Within DFT-r2SCAN, ordered Ba$_{2}$Si$_{0.5}$Ge$_{0.5}$Te$_{2}$Se$_{2}$ [Pm] is found to have an E$_{f}$ of -1.4 eV/atom.